magnesium monoxide, Li_Mg–B_Mg complex, net charge +1, electron spin 1/2, roughly Cs local symmetry by r2SCAN on HSE06 geometries (remark: HSE06, which gave the structure, may spread the hole too far) → spin population summed over all B atoms 0.00 electrons, spin population summed over all Li atoms 0.00 electrons, spin population summed over all Mg atoms -0.03 electrons, spin population summed over all O atoms 1.03 electrons
isolated Y adatom on O-terminated TiN(111) (a full O monolayer in place of the next N layer) by rev-vdW-DF2 (remark: the same calculation in r2SCAN+rVV10 missed its lab check on metal adatoms; an idealized termination) → adsorption energy relative to the free atom (negative = bound) -6.421 eV
Ga on Si's site near the interface of Si3N4 on the polar faces of GaN, 4.0 Å into the amorphous Si3N4 from interface 1, the Ga face, (0001), of GaN against Si3N4, at a site bonded to 4 N by HSE06 (remark: one site in one model; this method missed its lab check) → isotropic 14N hyperfine parameter at the most spin-polarized atom in charge state 0 25.2 MHz
zinc monoxide, point defect Re_Zn, charge +2, spin 3/2, about Cs symmetry, nucleus: Zn with 4 O at 1.92 to 2.09 Å, 3.06 Å from the atom with the most spin, mean of 2 alike by HSE06 (remark: the isotropic part lacks core polarization) → ⁶⁷Zn isotropic hyperfine interaction A_iso 7.71 MHz, ⁶⁷Zn dipolar hyperfine coupling T (A∥ = a_iso + 2T) 0.21 MHz
interstitial O near the interface of amorphous HfO2 on amorphous InGa3Zn2O8, 0.4 Å into the amorphous InGa3Zn2O8 from interface 2, bonded to 1 Ga + 1 Hf + 1 O at charge 0, bonded to 1 Ga + 2 Hf + 1 Zn at charge -2 by r2SCAN (remark: one site in one model; the same calculation in HSE06 missed its lab check) → effective U for charge state -1 -0.36 eV
amorphous In-Ga-Zn-O (In:Ga:Zn = 1:4:1), H atom (neighbours Ga at 1.61 Å (which has 3 O), Ga at 2.05 Å (4 O); nearest O at 2.51 and 2.55 Å) at an O vacancy holding two H (charge +2; as one H on metal and a hydroxyl; the missing O was bonded to 2 Ga and 1 Zn; nearest metals Ga at 1.8 Å, Ga at 1.9 Å, Zn at 2.6 Å, Ga at 2.9 Å and Ga at 3.7 Å) by r2SCAN (remark: such values missed their lab check, which had only other elements; a learned potential made the glass) → quadrupolar coupling C_Q(²H) 0.080 MHz, η_Q 0.03
BH3 on F-precovered Ir(211) (14.6 F/nm²), cell cross-section 1.09 nm^2 by r2SCAN+rVV10//rev-vdW-DF2 (remark: the same calculation in rev-vdW-DF2 missed its lab check on clean surfaces; the layer rearranges into a higher form than its reference, and a lower one may exist; an adsorbed state may be short-lived; the layer has a lower arrangement that the search missed) → E_ads − E_ads(clean surface), positive if weaker 0.47 eV
cadmium(II) telluride, point defect Os_Cd, net magnetization 2 μB (q = 0), 3 μB (q = -1) by DD-r2SCAN (remark: the spin is unsure; a lower electronic state was found; such values missed their lab check) → vertical optical emission energy, conduction band to defect, charge 0 before capture 0.16 eV, vertical excitation energy from the defect level to the CBM, initial charge state -1 0.58 eV, vertical emission energy for radiative capture of a hole by the defect in charge state -1 1.21 eV, optical ionization energy (vertical) for hole detrapping from charge 0 1.64 eV
monoclinic HfO2(-111), hydroxylated with 2.3 nm⁻² terminal OH, 2.3 nm⁻² bridging OH and 2.3 nm⁻² H2O, reaction O-H* + Ta(NMe2)5 → O-Ta(NMe2)4* + HNMe2 (first ligand exchange), periodic surface cell, 1.31 nm² by RPBE//r2SCAN+rVV10 (remark: r2SCAN+rVV10 missed its lab check on barriers) → ΔE‡ (from the adsorbed state) 1.18 eV, ΔE_TS with reactants at infinite separation as reference 2.07 eV, E_a,rev (from adsorbed products) 0.71 eV
GaAlAs2 (P-4m2) with Cd on 12.5% of the Al sites (1.4×10²¹ cm⁻³), ordered alloy, periodic array of neutral dopants, at the undoped r2SCAN lattice, no spin-orbit coupling by LAK on r2SCAN geometries (remark: the same calculation in HSE06 missed its lab check) → optical mass for E ∥ c in the rigid-band model of the undoped crystal at matched hole density 0.527 m0, optical effective mass perpendicular to the c axis of the undoped host in the rigid-band approximation at the same hole concentration 0.525 m0
silicon(IV) oxide (01-12) [P3_121, trigonal], α-quartz structure, 16.0 Å slab, relaxed in the 1×1 cell, cut between atomic planes 0.23 Å apart, with O outermost on one side and Si on the other, on the side cut with Si outermost, for the outermost O atom by r2SCAN (remark: a lower magnetic state may have been missed; may depend on the slab's thickness; the slab may have begun to change phase, so it may depend on the thickness; the clean faces are a reconstruction, which may need heat to form; the indices depend on the axes' setting, which may be turned 180° about c from the usual one) → out-of-plane displacement Δz from the bulk site (positive outward) -0.17 Å, in-plane displacement from the bulk position 1.08 Å, QTAIM atomic charge -1.61 e, shortest O-Si interatomic distance 1.638 Å
initially bare β-Si3N4(10-10), then modified (2 N replaced by 3 O: 0.8 per nm²), recoil ejection of Si from the surface, kick along the outward normal to the Si atom, which has 3 Si-N and 1 Si-O bonds to the surface and lies 2.20 Å below the highest atom, 1.32 nm² cell at 0 K, one trajectory after a recoil of 22.26 eV by r2SCAN molecular dynamics → ΔPE at 39.12 fs 14.97 eV, ΔPE at 49.34 fs 16.81 eV, ΔPE at 59.2 fs 17.39 eV, ΔPE at 74.84 fs 18.12 eV, ΔPE at 89.36 fs 17.95 eV, ΔPE at 107.17 fs 18.30 eV
vanadium(III) nitride [P-6m2, hexagonal], titanium diffusing by the vacancy mechanism, substituting for V, as a complex with a vacant V site by PBEsol on r2SCAN geometries (remark: not checked against measurements) → binding energy of the solute–vacancy pair (positive values mean binding) 0.33 eV
AlN(10-10) passivated with one OH group on every outermost Al and one H atom on every outermost N, band of the C-H stretch of CH3 bonded to N (the 3rd highest in wavenumber of 3 such; one mode per cell) at the reacting site after the step O-H* + Hf(NMe2)4 → O-Hf(NMe2)3* + HNMe2, supercell cross-section 0.9 nm² by r2SCAN+rVV10 (remark: not checked against measurements; noisy force constants; the product may have lower forms) → per-cell infrared absorption intensity for light polarized normal to the surface 7.8 km/mol
amorphous Ga-Zn oxide (Ga:Zn = 1:5), Zn atom (bonded to 4 O at 1.98 to 2.05 Å), defect-free, quenched sample 7 by LAK on r2SCAN geometries (remark: such values missed their lab check; a learned potential made the glass) → ⁶⁷Zn quadrupole coupling C_Q (eQV_zz/h) -16.6 MHz
monoclinic ZrO2 [P21/c], Mg on Zr's site next to Si on Zr's site, charge -1, spin 1/2, about C1 symmetry, nucleus: O with 1 Si at 1.60 Å, 1 Zr at 2.10 Å and 1 Mg at 2.18 Å, 2.7 Å from the atom with the most spin by HSE06 (remark: this charge is never the stable one) → site-projected net spin of p character (PAW sphere) 0.024 electrons
a Ge dangling bond (backed by two Si and one Ge) near the interface of SiO2 on relaxed Si0.75Ge0.25(001), 1.4 Å into the Si0.75Ge0.25 from interface 1, total charge 0, reaction: Ge• + HF → Ge-F + H by r2SCAN + harmonic transition-state theory (remark: one path at one site in one model; the released atom ends up bonded, not free; only H's modes are counted; no tunnelling; not checked against measurements) → forward-rate isotope ratio, H over D, at T = 125 °C 5.4, forward-rate isotope ratio, H over D, at T = 400 °C 2.7, factor by which the reverse reaction is faster with hydrogen than with deuterium at 125 °C 2.6, factor by which the reverse reaction is faster with hydrogen than with deuterium at 400 °C 1.8
Sc in place of one Si atom 1.6 Å below the Ni/Si-terminated NiSi(010) surface, axes b < a < c by RPBE on rescaled rev-vdW-DF2 geometries (remark: the same calculation in rev-vdW-DF2 missed its lab check on pure metals) → E_sub (Sc replacing Si, solid Sc and Si as references) 0.07 eV, segregation energy E_seg with respect to the same type of site at a depth of 5.0 Å (negative if this site is favoured) -0.30 eV
niobium(III) nitride [P-6m2, hexagonal], potassium diffusing by the vacancy mechanism, at a Nb lattice site with a paired Nb vacancy, rich limits bounded by the pure elements or by spontaneously forming vacancies, no competing compounds included by optB86b-vdW on r2SCAN geometries (remark: the same calculation in r2SCAN missed its lab check; a structure wasn't relaxed in its final electronic state; diffusion in real samples may be far faster) → diffusion activation energy at the equilibrium vacancy concentration under Nb-rich conditions 5.99 eV, diffusion activation energy at the equilibrium vacancy concentration under N-rich conditions 3.32 eV
aqueous-phase scission of the germanium–silicon bond in Ge(SiH3)(OH)2-SiH3 (a molecular model for SiGe) by the OH⁻ ion, explicit solvation by 2 further H2O, 1 mol dm⁻³ etchant, associative mechanism as an alternative to the lowest route found by r2SCAN-D4/SMD//B3LYP-D4 (remark: this method missed its lab check; ωB97M-V's barriers for Ge and SiGe are far above those from measured etch rates) → activation free energy at 25 °C (largest rise from the reactants or any earlier minimum) 56.3 kJ/mol
a-InGaO (In:Ga = 2:1), O atom (bonded to 2 In and 1 Ga at 1.80 to 2.11 Å), defect-free, melt-quenched sample 6 by LAK on r2SCAN geometries (remark: such values missed their lab check; a learned potential made the glass) → ¹⁷O C_Q 5.15 MHz
HfZrO4 [Pc], Ga on Hf's site next to Ta on Hf's site, polar orthorhombic phase, Hf and Zr in alternate (001) planes, charge -1, spin 1/2, about C1 symmetry, nucleus: Zr with 7 O at 2.03 to 2.29 Å, 3.44 Å from the atom with the most spin by DD-PBE0 on HSE06 geometries (remark: hardly checked against measurements for such a metal; the isotropic part is numerically unsure by about 3 MHz; the isotropic part lacks core polarization) → ⁹¹Zr isotropic hyperfine coupling constant -6.94 MHz
clean (0001) surface of cobalt, O atom (bonded to C, and to 3 Co of the surface) of intact adsorbed butanal, adsorbed at a surface density of 1.19 × 10¹⁴ per cm² by PBEsol ΔSCF on r2SCAN+rVV10 geometries (remark: its lab check passed, but had no case like this) → O 1s binding energy (referenced to the Fermi level, calibrated to one measured line) 531.61 eV
orthorhombic Hf0.5Zr0.5O2(100) on amorphous SiO2, Zr atom (bonded to 2 F at 2.04 to 2.15 Å and 5 O at 2.04 to 2.16 Å; bonded to the added F; 1.6 Å into the orthorhombic Hf0.5Zr0.5O2 from the interface) at an O vacancy with added 2 F (charge 0; 0.7 Å into the orthorhombic Hf0.5Zr0.5O2 from the interface) in a stack by r2SCAN ΔSCF on HSE06 geometries (remark: atoms' shifts narrowly missed their lab check; one small model of the interface; the alloy is an ordered stand-in) → Zr 3d core-level shift relative to the same atom in the defect-free structure 0.59 eV